Computed values

compound & case & theory & remark & result \\
\hline
an adlayer of SiCl on Cu(111) & 0.9 nm² cell & r2SCAN+rVV10//rev-vdW-DF2 & - & adsorbate formation energy, averaged over all adsorbates at 1.1/nm², with respect to SiH₄(g), HCl(g) and H₂(g) -1.17 eV; adsorbate formation energy, averaged over all adsorbates at 3.3/nm², with respect to SiH₄(g), HCl(g) and H₂(g) -1.49 eV; adsorbate formation energy, averaged over all adsorbates at 4.4/nm², with respect to SiH₄(g), HCl(g) and H₂(g) -1.45 eV; adsorbate formation energy, averaged over all adsorbates at 5.5/nm², with respect to SiH₄(g), HCl(g) and H₂(g) -1.45 eV; adsorbate formation energy, averaged over all adsorbates at 6.7/nm², with respect to SiH₄(g), HCl(g) and H₂(g) -1.40 eV; adsorbate formation energy, averaged over all adsorbates at 10.0/nm², with respect to SiH₄(g), HCl(g) and H₂(g) -1.20 eV \\
3C-carborundum & gadolinium replacing silicon, defect charge of -1 & PBEsol & from a small supercell, whose images affect the defect strongly & onsite force constant Φii of the gadolinium atom along any direction 22.4 eV/Å² \\